Simulation summary

rock-salt tantalum(IV) carbide, +1.5% uniaxial strain along [001]; revPBE; electronic DOS in a window of about ±0.2 eV centered on the Fermi energy 0.329 states/eV per atom; Fermi velocity averaged over the Fermi surface 9.237 10⁵ m/s; strain energy 5.521 meV atom⁻¹; uniaxial tensile stress (negative in compression) 9.650 GPa